{"formula": "Ba3SeTe2", "sg": "No. 71", "xc": "HSE06", "calculated E_g^dir [eV]": 2.671}
{"formula": "Ti-Os-In compound TiOsIn2", "sg": "No. 216", "xc": "CAM-B3LYP", "calculated E_g^dir [eV]": 2.248}
{"formula": "ordered Mg0.2Cd0.8Te", "sg": "No. 119", "case": "under biaxial strain of -2% in the (001) plane", "xc": "HSE06", "calculated E_g^dir [eV]": 1.790, "strain energy per atom [meV atom⁻¹]": 3.750, "direction-averaged in-plane stress σ_ip (positive for tension) [GPa]": -0.872}
{"formula": "bismuth phosphide BiP3", "sg": "No. 146", "xc": "HSE06", "calculated E_g^dir [eV]": 1.155}
{"formula": "InAl2NP2", "sg": "I-4m2", "case": "+1.5% shear strain between [100] and [001]", "xc": "GGA-PBEsol", "calculated E_g^dir [eV]": 0.315}
{"formula": "alpha-CoNaO2", "case": "under biaxial strain of -1% in the (0001) plane", "xc": "r²SCAN", "calculated E_g^dir [eV]": 1.842}
{"formula": "trirutile-type Bi2MgO6", "expt.": "optical gap 1.8 eV (diffuse reflectance)", "xc": "HSE06", "calculated E_g^dir [eV]": 1.041}
{"formula": "Be2MgHgSe4", "sg": "I-4", "case": "on the lattice of Be2CdHgSe4", "xc": "SOGGA11-X", "calculated E_g^dir [eV]": 4.271}
{"formula": "AcScTeO6", "sg": "P312", "xc": "HSE12+SOC", "calculated E_g^dir [eV]": 5.233}
{"formula": "aluminum selenide Al2Se5", "sg": "No. 87", "xc": "r2SCAN+D4", "calculated E_g^dir [eV]": 2.124}
{"formula": "Si4C3Ge", "sg": "No. 121", "xc": "HSE06", "calculated E_g^dir [eV]": 0.810}
{"formula": "BaHOBr", "sg": "No. 186", "xc": "HSEsol+SOC", "calculated E_g^dir [eV]": 5.639}